Calculated properties

Calculations on Ti₂TaS₆ (#162) with r²SCAN+rVV10 yield a Ti 3d orbital occupancy per atom of 2.7, an occupied Ti 3d band centre relative to E_F of -3.57 eV, a Ta 5d orbital occupancy per atom of 3.6, a S 3p orbital occupancy per atom of 4.5 and an occupied S 3p band centre relative to E_F of -3.63 eV.

With DFT (r2SCAN), we obtain for CuSeS (#31) a Cu 3d orbital occupancy per atom of 9.6, an occupied Cu 3d band centre relative to E_F of -2.77 eV, a Se 4p orbital occupancy per atom of 4.3, an occupied Se 4p band centre relative to E_F of -4.01 eV, a S 3p orbital occupancy per atom of 4.5 and an occupied S 3p band centre relative to E_F of -4.33 eV.

With DFT (r2SCAN), we obtain for Ti5NbBi2 (I4/mmm) a Ti 3d orbital occupancy per atom of 2.9, an occupied Ti 3d band centre relative to E_F of -1.28 eV, a Nb 4d orbital occupancy per atom of 4.5, an occupied Nb 4d band centre relative to E_F of -1.46 eV, a Bi 6s orbital occupancy per atom of 1.6 and an occupied Bi 6s band centre relative to E_F of -11.92 eV.

With DFT (r2SCAN), we obtain for La₃Tl (#221) a La 5d orbital occupancy per atom of 2.2, an occupied La 5d band centre relative to E_F of -1.02 eV, a La 4f orbital occupancy per atom of 0.1, an occupied La 4f band centre relative to E_F of -0.74 eV, a Tl 6s orbital occupancy per atom of 1.3 and an occupied Tl 6s band centre relative to E_F of -6.39 eV.

Calculations on YAu₂Al (#194) with DFT (r2SCAN) yield an Y 4d orbital occupancy per atom of 2.1, an occupied Y 4d band centre relative to E_F of -3.03 eV, an Au 5d orbital occupancy per atom of 9.6, an occupied Au 5d band centre relative to E_F of -5.44 eV, an Al 3p orbital occupancy per atom of 2.5 and an occupied Al 3p band centre relative to E_F of -3.33 eV.

With DFT (r2SCAN), we obtain for CaSiAs2 (C2/c) a Si 3p orbital occupancy per atom of 2.5, an As 4s orbital occupancy per atom of 1.6, an occupied As 4s band center relative to the valence band maximum of -10.47 eV, an As 4p orbital occupancy per atom of 4.1 and an occupied As 4p band center relative to the valence band maximum of -2.45 eV.

With r²SCAN+U, we obtain for Li₄MnTaO₆ (#5) a Mn 3d orbital occupancy per atom of 4.9, an occupied Mn 3d band center relative to the valence band maximum of -4.13 eV, a Ta 5d orbital occupancy per atom of 2.4, an occupied Ta 5d band center relative to the valence band maximum of -5.30 eV, an O 2p orbital occupancy per atom of 5.1 and an occupied O 2p band center relative to the valence band maximum of -3.75 eV.

Calculations on Rb₂SnGe₃O₉ (#176) with DFT (r2SCAN) yield a Ge 4s orbital occupancy per atom of 0.5, an occupied Ge 4s band center relative to the valence band maximum of -7.16 eV, a Ge 4p orbital occupancy per atom of 1.0, an occupied Ge 4p band center relative to the valence band maximum of -3.81 eV, an O 2p orbital occupancy per atom of 5.1 and an occupied O 2p band center relative to the valence band maximum of -1.99 eV.

Calculations on Th₂IrAs₂ (#194) with DFT (r2SCAN) yield a Th 6d orbital occupancy per atom of 2.6, an occupied Th 6d band centre relative to E_F of -2.94 eV, a Th 5f orbital occupancy per atom of 0.6, an occupied Th 5f band centre relative to E_F of -1.99 eV, an Ir 5d orbital occupancy per atom of 7.9 and an occupied Ir 5d band centre relative to E_F of -2.93 eV.

Calculations on Cr₂Rh₆Pt (#12) with DFT (r2SCAN) yield a Cr 3d orbital occupancy per atom of 4.9, an occupied Cr 3d band centre relative to E_F of -2.09 eV, a Rh 4d orbital occupancy per atom of 8.2, an occupied Rh 4d band centre relative to E_F of -2.97 eV, a Pt 5d orbital occupancy per atom of 8.8 and an occupied Pt 5d band centre relative to E_F of -4.06 eV.

With DFT (r2SCAN), we obtain for BaIn₂ZrF₈ (#10) a Zr 4d orbital occupancy per atom of 1.5, an occupied Zr 4d band center relative to the valence band maximum of -5.76 eV, a F 2p orbital occupancy per atom of 5.6 and an occupied F 2p band center relative to the valence band maximum of -4.41 eV.

With DFT (r2SCAN), we obtain for Ba₂TaN₃ (#64) a Ba 5p orbital occupancy per atom of 6.0, an occupied Ba 5p band center relative to the valence band maximum of -12.01 eV, a Ta 5d orbital occupancy per atom of 3.1, an occupied Ta 5d band center relative to the valence band maximum of -2.60 eV, a N 2p orbital occupancy per atom of 4.4 and an occupied N 2p band center relative to the valence band maximum of -1.53 eV.

Calculations on Au₃Sn₂Si (#15) with DFT (r2SCAN) yield an Au 5d orbital occupancy per atom of 9.6, an occupied Au 5d band centre relative to E_F of -5.23 eV, a Sn 5s orbital occupancy per atom of 1.7, an occupied Sn 5s band centre relative to E_F of -7.08 eV, a Sn 5p orbital occupancy per atom of 2.6 and an occupied Sn 5p band centre relative to E_F of -3.50 eV.

With r²SCAN+rVV10, we obtain for Rb2CoMnS4 (Fddd) a Rb 4p orbital occupancy per atom of 6.0, an occupied Rb 4p band centre relative to E_F of -11.17 eV, a Co 3d orbital occupancy per atom of 7.4, an occupied Co 3d band centre relative to E_F of -3.93 eV, a Mn 3d orbital occupancy per atom of 5.4 and an occupied Mn 3d band centre relative to E_F of -3.25 eV.

Calculations on Cu₃SbS₄ (#31) with DFT (r2SCAN) yield a Cu 3d orbital occupancy per atom of 9.7, an occupied Cu 3d band centre relative to E_F of -2.35 eV, a Sb 5s orbital occupancy per atom of 1.5, an occupied Sb 5s band centre relative to E_F of -11.24 eV, a Sb 5p orbital occupancy per atom of 2.5 and a S 3p orbital occupancy per atom of 4.8.

With r²SCAN+rVV10, we obtain for C₂H₁₀MgN₈O₄ (#14) a H 1s orbital occupancy per atom of 0.4 and an occupied H 1s band center relative to the valence band maximum of -5.95 eV.

Calculations on SrMg₆Ge₂ (#123) with DFT (r2SCAN) yield a Ge 4s orbital occupancy per atom of 1.7, an occupied Ge 4s band centre relative to E_F of -8.46 eV, a Ge 4p orbital occupancy per atom of 4.0 and an occupied Ge 4p band centre relative to E_F of -2.45 eV.

Calculations on SrPdSn₄ (#63) with DFT (r2SCAN) yield a Pd 4d orbital occupancy per atom of 9.3, an occupied Pd 4d band centre relative to E_F of -3.76 eV, a Sn 5s orbital occupancy per atom of 1.6, an occupied Sn 5s band centre relative to E_F of -7.14 eV, a Sn 5p orbital occupancy per atom of 2.7 and an occupied Sn 5p band centre relative to E_F of -3.07 eV.

With DFT (r2SCAN), we obtain for La₂Ir₂Ga (#71) a La 5d orbital occupancy per atom of 2.1, an occupied La 5d band centre relative to E_F of -2.65 eV, a La 4f orbital occupancy per atom of 0.2, an occupied La 4f band centre relative to E_F of -1.99 eV, an Ir 5d orbital occupancy per atom of 8.0 and an occupied Ir 5d band centre relative to E_F of -2.54 eV.

With DFT (r2SCAN), we obtain for Ag₂InGaS₄ (#82) an Ag 4d orbital occupancy per atom of 9.8, an occupied Ag 4d band center relative to the valence band maximum of -2.88 eV, an In 5s orbital occupancy per atom of 0.9, an occupied In 5s band center relative to the valence band maximum of -6.68 eV, an In 5p orbital occupancy per atom of 1.5 and a Ga 4s orbital occupancy per atom of 1.0.

Calculations on Lu (#194) with DFT (r2SCAN) yield a Lu 5d orbital occupancy per atom of 2.1, an occupied Lu 5d band centre relative to E_F of -1.23 eV, a Lu 4f orbital occupancy per atom of 14 and an occupied Lu 4f band centre relative to E_F of -5.04 eV.

With DFT (r2SCAN), we obtain for ScRh2B2 (I4/mmm) a Sc 3d orbital occupancy per atom of 1.7, an occupied Sc 3d band centre relative to E_F of -2.81 eV, a Rh 4d orbital occupancy per atom of 8.2, an occupied Rh 4d band centre relative to E_F of -3.44 eV, a B 2p orbital occupancy per atom of 2.5 and an occupied B 2p band centre relative to E_F of -4.01 eV.

Calculations on Rh₂Pt₉Ag (#123) with DFT (r2SCAN) yield a Rh 4d orbital occupancy per atom of 8.2, an occupied Rh 4d band centre relative to E_F of -2.72 eV, a Pt 5d orbital occupancy per atom of 8.9, an occupied Pt 5d band centre relative to E_F of -3.41 eV, an Ag 4d orbital occupancy per atom of 9.8 and an occupied Ag 4d band centre relative to E_F of -4.42 eV.

Calculations on NaSrAlH₆ (#216) with DFT (r2SCAN) yield an Al 3p orbital occupancy per atom of 2.4, an occupied Al 3p band center relative to the valence band maximum of -3.36 eV, a H 1s orbital occupancy per atom of 1.4 and an occupied H 1s band center relative to the valence band maximum of -2.53 eV.

With DFT (r2SCAN), we obtain for Tb5Pd2In4 (Pbam) a Tb 5d orbital occupancy per atom of 2.1, an occupied Tb 5d band centre relative to E_F of -2.17 eV, a Pd 4d orbital occupancy per atom of 9.2, an occupied Pd 4d band centre relative to E_F of -3.66 eV, an In 5s orbital occupancy per atom of 1.1 and an occupied In 5s band centre relative to E_F of -5.75 eV.

With r²SCAN+rVV10, we obtain for In2SnSe4 (P-42m) a Se 4p orbital occupancy per atom of 4.5 and an occupied Se 4p band center relative to the valence band maximum of -3.16 eV.

With DFT (r2SCAN), we obtain for ScZrPt2Zn2 (P-3m1) a Zn 3d orbital occupancy per atom of 9.9 and an occupied Zn 3d band centre relative to E_F of -7.29 eV.

With r²SCAN+rVV10, we obtain for C₄H₁₀Cl₂N₁₀Zn (#15) a Zn 3d orbital occupancy per atom of 10, an occupied Zn 3d band center relative to the valence band maximum of -5.41 eV, a C 2p orbital occupancy per atom of 2.2, an occupied C 2p band center relative to the valence band maximum of -6.25 eV, a N 2p orbital occupancy per atom of 3.7 and an occupied N 2p band center relative to the valence band maximum of -5.19 eV.

With r²SCAN+rVV10, we obtain for C₄H₁₄F₄N₂Si (#14) a C 2p orbital occupancy per atom of 3.2, an occupied C 2p band center relative to the valence band maximum of -2.61 eV, a F 2p orbital occupancy per atom of 5.7 and an occupied F 2p band center relative to the valence band maximum of -2.16 eV.

Calculations on Mg₄Pd₂InGa (#187) with DFT (r2SCAN) yield a Ga 4s orbital occupancy per atom of 1.5, an occupied Ga 4s band centre relative to E_F of -6.23 eV, a Ga 4p orbital occupancy per atom of 2.9 and an occupied Ga 4p band centre relative to E_F of -2.54 eV.

With DFT (r2SCAN), we obtain for Ba₃AlGe₃ (#44) a Ge 4p orbital occupancy per atom of 3.5 and an occupied Ge 4p band centre relative to E_F of -2.38 eV.

With DFT (r2SCAN), we obtain for tungsten bronze K₂LaNb₅O₁₅ a K 3p orbital occupancy per atom of 6.0, an occupied K 3p band center relative to the valence band maximum of -11.56 eV, a La 5d orbital occupancy per atom of 1.1, an occupied La 5d band center relative to the valence band maximum of -2.74 eV, a La 4f orbital occupancy per atom of 0.2 and an occupied La 4f band center relative to the valence band maximum of -1.55 eV.